DFT results

Q: What does rev-vdW-DF2 give for the NH₃* + F* → NH₂* + HF* step on the (100) surface of HfN with mixed Hf/N termination (remark: this method missed its lab check; freeing the products takes more than this barrier; the path's real top is probably higher; only an estimate, as no saddle converged; a reactant or product has no intact minimum)?
A: The E_act vs. separately adsorbed reactants is 1.72 eV.

Q: What does DD-PBE0 on HSE06 geometries give for a W substitutional on Hf adjacent to a La substitutional on Hf (WHf–LaHf) in baddeleyite-type hafnia (charge -1, spin 1, about C1 symmetry, nucleus: W with 7 O at 1.97 to 2.21 Å, part of the defect and with the most spin)?
A: The atomic spin population (Voronoi partitioning) is 1.479 electrons.

Q: What does rev-vdW-DF2 give for MoCp(CO)2(NO) adsorbed on Mo(110) precovered with 4.6 NH per nm² (slab cell with a surface area of 1.75 nm²) (remark: this method missed its lab check on clean surfaces; an adsorbed state may be short-lived)?
A: The E_ads (negative if bound) is -5.38 eV.

Task: estimate the TASK result for an N vacancy near the interface of Al2SiO5 on GaN(0001) (1.5 Å into the GaN from interface 1, the Ga face, (0001), of GaN against Al2SiO5) (remark: one site in one model; the defect moves or rebonds away from this site; the same calculation in HSE06 missed its lab check).
Answer: ε(+1/-1) − E_VBM, GaN 2.58 eV

Task: estimate the LC-ωPBE-D3(BJ)/SMD//B3LYP-D4 result for the aqueous cleavage of the Si-Si bond of Si(OH)3-Si(SiH3)(GeH3)2 (a cluster model of SiGe) by HF2⁻ (3 further explicit waters, etchant at 1 mol/L, associative path) (remark: this method missed its lab check; the change with temperature is unreliable).
Answer: log10 k (Eyring, per bond, k in s⁻¹, 80 °C, 1 M etchant) 2.4

Q: What does LAK on r2SCAN geometries give for an O atom (bonded to 4 In at 2.09 to 2.35 Å) in amorphous multicomponent oxide with In, Ga and Zn cations in a mole ratio of 10:1:1 (non-defective cell, melt-quench realization 6) (remark: such values missed their lab check; a learned potential made the glass)?
A: The ¹⁷O quadrupole coupling C_Q (eQV_zz/h) is -2.80 MHz.

Task: estimate the PBEsol on HSE06 geometries result for a Be substitutional on Zr (BeZr) in monoclinic zirconium dioxide (charge -1, spin 1/2, about C1 symmetry, nucleus: Zr with 7 O at 2.03 to 2.38 Å, 2.12 Å from the atom with the most spin) (remark: this charge is never the stable one; the isotropic part lacks core polarization).
Answer: Zr-91 spin-dipolar hyperfine constant A_dip (A∥ = A_iso + 2A_dip) -2.01 MHz

Q: What does HSE06+D3(BJ) give for interstitial H near the interface of amorphous HfO2 on monolayer WS2 (0.4 Å into the monolayer WS2 from interface 2, bonded to 1 O at charge +1, bonded to 1 Hf at charge -1, Fermi level at the VBM of monolayer WS2, against H2 molecules) (remark: one site in one model; not checked against measurements)?
A: The ΔE_f, charge state 0 is 1.77 eV and the ΔE_f, charge state -1 is 3.01 eV.